Simulation summary

r2SCAN+rVV10 gives Pr₂(C₂O₄)₃·6H₂O in No. 2 a number of 5d electrons per praseodymium atom in filled states of 1.1, a mean energy of the filled praseodymium 5d states measured from the valence band edge of -3.99 eV, a number of 1s electrons per hydrogen atom in filled states of 0.4, a mean energy of the filled hydrogen 1s states measured from the valence band edge of -7.08 eV, a number of 2p electrons per carbon atom in filled states of 1.9 and a mean energy of the filled carbon 2p states measured from the valence band edge of -6.43 eV. r2SCAN+rVV10 gives K2BaSnSb2 in Pmc21 a number of 3p electrons per potassium atom in filled states of 6.0, a mean energy of the filled potassium 3p states measured from the valence band edge of -15.41 eV, a number of 5p electrons per barium atom in filled states of 6.0, a mean energy of the filled barium 5p states measured from the valence band edge of -13.70 eV, a number of 5s electrons per tin atom in filled states of 1.7 and a mean energy of the filled tin 5s states measured from the valence band edge of -7.07 eV. r2SCAN meta-GGA predicts that Y2Ni9In in Cmmm has a number of 5p electrons per indium atom in filled states of 2.5 and a normalized first moment of the occupied In 5p projected density of states about EF of -3.49 eV. r2SCAN+rVV10 predicts that BaBi2S4 in Cmcm has a number of 5p electrons per barium atom in filled states of 6.0, a mean energy of the filled barium 5p states measured from the valence band edge of -12.22 eV, a number of 6s electrons per bismuth atom in filled states of 2.0, a mean energy of the filled bismuth 6s states measured from the valence band edge of -9.91 eV, a number of 6p electrons per bismuth atom in filled states of 2.1 and a number of 3p electrons per sulfur atom in filled states of 4.9.